With r²SCAN ΔSCF on r²SCAN+rVV10 geometries, we obtain for an O atom (bonded to Ru; accepting an H bond from O) of intact adsorbed RuO4 on hydroxyl-terminated monoclinic HfO$_2$ (-111) (terminal OH: 2.3 nm⁻², bridging OH: 2.3 nm⁻², H$_2$O: 2.3 nm⁻²) (adsorbed at a surface density of 0.76 × 10¹⁴ per cm²) (remark: its lab check passed, but had no case like this; a bond of the surface opens) an O 1s initial-state shift vs. the substrate line of 1.87 eV.
With r²SCAN ΔSCF on r²SCAN+rVV10 geometries, we obtain for an O atom (in C13H17O4Zr; bonded to C and O; accepting an H bond from O; one of 2 alike) of the adsorbed product of the step O-Zr(MeCp)2(OMe)* + O3 → O-Zr(MeCp)(OMe)(MeCpO3)* (earlier: Zr(MeCp)2Me(OMe) binds at O-H and loses Me as CH4) on α-cristobalite SiO$_2$ (101) with silanol number α$_{OH}$ = 4.9 nm⁻² (single silanols) (adsorbed at a surface density of 0.61 × 10¹⁴ per cm²) (remark: its lab check passed, but had no case like this; the product may have lower forms) an O 1s initial-state shift vs. the substrate line of 2.24 eV.
With r²SCAN ΔSCF on r²SCAN+rVV10 geometries, we obtain for a surface O atom (bonded to H and 3 La; 0.5 Å above the adsorbate-free surface's top heavy atom) beside reacted EtSH (split into C2H5S (on La) and H (on O)) on clean h-La$_2$O$_3$(0001) surface (adsorbed at a surface density of 0.83 × 10¹⁴ per cm²) (remark: its lab check passed, but had no case like this; the substrate's O line converged slowly; other products may be lower) an O 1s initial-state shift vs. the substrate line of 1.49 eV.